First-principles data

## AgNi₂Au₂Sn (space group Imm2)
PET-OMat-S (machine-learned potential) results
remark: doubtful: the cell and its end members may not have kept one structure
AgNi₄Sn–AgAu₄Sn mixing energy (F4̄3m endmembers as reference): 33.28 meV atom⁻¹

## AgNi3AuSn (space group R3m)
HSE06 results
remark: doubtful: the cell and its end members may not have kept one structure
AgNi₄Sn–AgAu₄Sn mixing energy (F4̄3m endmembers as reference): 25.64 meV atom⁻¹